Crystal & Space group & System & experiment & Theory & Remark & Result \\
\hline
BiIn₄ & P3̄m1 & +3.6% shear, axes [0001] and [112̄0] & - & DFT-LDA & - & electronic DOS in a window of about ±0.2 eV centered on the Fermi energy 0.398 states/eV per atom; E_strain 1.235 meV per atom; stress in shear 0.410 GPa \\
L21 AlCo₂Mn & - & (001)-plane biaxial strain: -0.75% & unstrained AlCo2Mn (Fm-3m): saturation moment per atom = 1 μB & TASK & - & net spin moment 1.25 μB per atom \\
V2GaS4 & I41/amd & -1% uniaxial strain along [110] & - & DFT (PBEsol) & - & electronic DOS in a window of about ±0.4 eV centered on the Fermi energy 0.602 states/eV per atom; largest local magnetic moment (spin contribution) 1.788 μ_B; E_strain 0.204 meV per atom; uniaxial normal stress (compression negative) -0.726 GPa \\
ordered K₂Na₀.₂₅Li₀.₇₅P & Imm2 & - & - & hybrid DFT (HSE06) & - & calculated bandgap 1.18 eV \\
W₇Ta & C2/m & - & - & DFT (r2SCAN) & - & smallest separation between any tungsten atom and another atom 2.745 Å \\
Ta5V4Co & P4/mmm & - & - & DFT (r2SCAN) & - & electronic DOS in a window of about ±0.2 eV centered on the Fermi energy 1.238 states/eV per atom \\
Al₇FeNb₂Ti₂ & Imm2 & - & - & PET-OMat-S (machine-learned potential) & - & lowest zone-center optical phonon frequency (negative if imaginary) 105.5 cm-1 \\
V₂FeBaAgNaO₈ & P3m1 & (0001)-plane biaxial strain: +1% & - & hybrid DFT (HSE06) & doubtful: a missing or small moment may come from starting with too little spin, or none & calculated minimum direct band gap 3.250 eV \\
RhSrO₆Cl & P312 & - & - & hybrid DFT (HSE06) & doubtful: two programs disagree under PBEsol & calculated bandgap 3.39 eV \\
RePbF₆ & R3̄ & - & - & vdW-DF & - & largest local magnetic moment (spin contribution) 2.219 μ_B \\
CuAuAl2S4 & I-4 & at 2 GPa & - & DFT (PBEsol) & - & volume per atom 18.9 Å³ per atom \\
AlPtCoTi & Pmma & - & - & r2SCAN-L & - & electronic DOS in a window of about ±0.2 eV centered on the Fermi energy 0.660 states/eV per atom \\
NiMoNb₂Ti₂ & P4mm & (110)-plane biaxial strain: +1.5% & - & DFT (PBEsol) & - & electronic DOS in a window of about ±0.2 eV centered on the Fermi energy 1.040 states/eV per atom; E_strain 3.247 meV per atom; average in-plane stress (σxx + σyy)/2 (tensile > 0) 2.387 GPa \\
W₃SeS & Cmcm & - & - & r2SCAN+D3(BJ) & - & volume per atom 17.2 Å³ per atom \\
δ-TaN & Fm-3m & - & band gap = 0 eV (NaCl type, a metal, no gap) & hybrid DFT (HSE06) & - & calculated bandgap 0.00 eV \\
Pd₂Ir & I4/mmm & at p = 8 GPa & - & PBEsol+SOC & - & electronic DOS in a window of about ±0.2 eV centered on the Fermi energy 1.631 states/eV per atom; avg. Fermi velocity vF 2.970 10⁵ m/s \\